At the r²SCAN on HSE06 geometries level, an interstitial nickel atom in 4H-carborundum [P6_3mc, hexagonal] (4H polytype, charge +2, spin 1, about C3v symmetry, nucleus: C with 4 Si at 1.88 to 1.90 Å, 5.0 Å from the atom with the most spin, mean of 6 alike) (remark: in a test radical the isotropic part was over 25% off the all-electron value) shows an isotropic ¹³C hyperfine coupling constant of 1.85 MHz and a dipolar ¹³C hyperfine coupling constant T (A∥ = a_iso + 2T) of 0.36 MHz.
According to HSE06, a vacancy of C next to interstitial H in C [Fd-3m] (charge -2, spin 1/2, about Cs symmetry, nucleus: C with 4 C at 1.54 to 1.56 Å, 2.45 Å from the atom with the most spin, mean of 2 alike) has an isotropic ¹³C hyperfine coupling constant of 25.4 MHz, a dipolar ¹³C hyperfine coupling constant T (A∥ = a_iso + 2T) of 3.15 MHz, a Voronoi spin population of the atom of 0.025 electrons, an integrated s spin density inside the atomic PAW sphere of 0.004 electrons and a spin-up minus spin-down p occupation in the atom's PAW sphere of 0.015 electrons.